Simulation summary

At the LAK with a full core hole on r²SCAN geometries level, an O atom (neighbours Ga at 1.83 Å (which has 4 O), Ga at 1.90 Å (4 O), Zn at 1.98 Å (4 O); 3.75 Å from the defect) at an O vacancy (charge 0; the missing O was bonded to 2 Ga and 2 Zn; nearest metals Ga at 1.2 Å, Ga at 1.6 Å, Zn at 2.4 Å, Zn at 2.4 Å and Zn at 3.4 Å) in amorphous Ga-Zn-O with Ga:Zn = 1:1 (remark: such values missed their lab check; a learned potential made the glass) shows a ΔE_onset (O K-edge XAS, relative to the same atom without the defect) of -0.29 eV and a shift in the center of gravity of the O K-edge absorption relative to the same atom without the defect of 0.55 eV.
At the r²SCAN with half a core hole level, an O atom (of a hydroxyl; neighbours In at 2.10 Å (which has 6 O), In at 2.14 Å (5 O); H at 0.995 Å; 1.0 Å from the defect) at interstitial H (charge +1; as a hydroxyl; nearest metals Zn at 2.6 Å, In at 2.6 Å, Ga at 2.6 Å, In at 2.7 Å and Zn at 2.8 Å) in InGaZnO4 in the amorphous phase (remark: such values missed their lab check; a learned potential made the glass; includes a lasting rearrangement of the glass) shows a ΔE_onset (O K-edge XAS, relative to the same atom without the defect) of 1.32 eV and a shift in the center of gravity of the O K-edge absorption relative to the same atom without the defect of 1.38 eV.
According to LAK with a full core hole on r²SCAN geometries, an O atom (of a hydroxyl; neighbours Zn at 1.96 Å (which has 4 O), In at 2.03 Å (4 O); H at 0.993 Å; 0.99 Å from the defect) at interstitial H (charge +1; as a hydroxyl; nearest metals Zn at 2.5 Å, Ga at 2.7 Å, In at 2.8 Å, Zn at 3.0 Å and Zn at 3.1 Å) in amorphous InGaZnO_x (In/Ga/Zn molar ratio 1/3/6) (remark: such values missed their lab check; a learned potential made the glass) has a ΔE_onset (O K-edge XAS, relative to the same atom without the defect) of 1.70 eV and a shift in the center of gravity of the O K-edge absorption relative to the same atom without the defect of 1.34 eV.
At the r²SCAN with half a core hole level, an O atom (of a hydroxyl; neighbours Ga at 1.96 Å (which has 5 O), Ga at 1.97 Å (5 O); H at 1.005 Å; 1.01 Å from the defect) at interstitial H (charge +1; as a hydroxyl; nearest metals Ga at 2.3 Å, Ga at 2.4 Å, Ga at 2.5 Å, Ga at 2.6 Å and Ga at 3.4 Å) in amorphous Ga-Zn-O with Ga:Zn = 5:1 (remark: such values missed their lab check; a learned potential made the glass; includes a lasting rearrangement of the glass) shows a ΔE_onset (O K-edge XAS, relative to the same atom without the defect) of 1.61 eV and a shift in the center of gravity of the O K-edge absorption relative to the same atom without the defect of 1.30 eV.